r2SCAN+rVV10, for the best-conducting or the mean polarisation gives TaCsTe3 (space group P6_3/mmc) a lowest plasmon energy for the electric field along the most conductive direction or averaged over directions of 11.99 eV.
r2SCAN, for the best-conducting or the mean polarisation gives AuCu3-type Sn3Y (space group Pm-3m) a lowest plasmon energy for the electric field along the most conductive direction or averaged over directions of 13.91 eV.
r2SCAN, for the best-conducting or the mean polarisation predicts that Hf3SrS6 (space group C2/m) has a lowest plasmon energy for the electric field along the most conductive direction or averaged over directions of 1.67 eV.
r2SCAN, for the best-conducting or the mean polarisation gives Mg2CdIn (space group I4/mmm) a lowest plasmon energy for the electric field along the most conductive direction or averaged over directions of 10.67 eV.
r2SCAN, for the best-conducting or the mean polarisation gives PdPo3Te2 (space group P-3m1) a lowest plasmon energy for the electric field along the most conductive direction or averaged over directions of 5.34 eV.
PBEsol, for the best-conducting or the mean polarisation predicts that Na4AuCd (space group I422) (wavelength: 633, thickness: 10) has a lowest plasmon energy for the electric field along the most conductive direction or averaged over directions of 7.15 eV.
r2SCAN, for the best-conducting or the mean polarisation gives PtInAl (space group Cmce) a lowest plasmon energy for the electric field along the most conductive direction or averaged over directions of 14.55 eV.
r2SCAN, for the best-conducting or the mean polarisation predicts that Ru2Th (space group Fd-3m) (remark: above a zero of ε1 at 0.32 eV that is too damped to count) has a lowest plasmon energy for the electric field along the most conductive direction or averaged over directions of 11.01 eV.
r2SCAN, for the best-conducting or the mean polarisation gives HgLi2Na6 (space group P4mm) a lowest plasmon energy for the electric field along the most conductive direction or averaged over directions of 6.67 eV.
r2SCAN+rVV10, for the best-conducting or the mean polarisation gives Bi2SrLiBr (space group P4/nmm) a lowest plasmon energy for the electric field along the most conductive direction or averaged over directions of 4.21 eV.
r2SCAN+rVV10, for the best-conducting or the mean polarisation predicts that Ca3SbF4 (space group P4/mmm) has a lowest plasmon energy for the electric field along the most conductive direction or averaged over directions of 2.48 eV.
PBEsol, for the best-conducting or the mean polarisation predicts that Ti3As (space group Pm-3n) (wavelength: 800, thickness: 10) has a lowest plasmon energy for the electric field along the most conductive direction or averaged over directions of 19.42 eV.
r2SCAN, for the best-conducting or the mean polarisation predicts that AlAu2Mg2 (space group I4mm) has a lowest plasmon energy for the electric field along the most conductive direction or averaged over directions of 10.44 eV.
r2SCAN+rVV10, for the best-conducting or the mean polarisation predicts that Pt2YCaP2 (space group P-6m2) has a lowest plasmon energy for the electric field along the most conductive direction or averaged over directions of 17.41 eV.
r2SCAN+rVV10, for the best-conducting or the mean polarisation gives MgAc2Te7 (space group Cmmm) a lowest plasmon energy for the electric field along the most conductive direction or averaged over directions of 2.36 eV.
r2SCAN+rVV10, for the best-conducting or the mean polarisation gives Bi2Rh2Rb (space group I4/mmm) a lowest plasmon energy for the electric field along the most conductive direction or averaged over directions of 10.08 eV.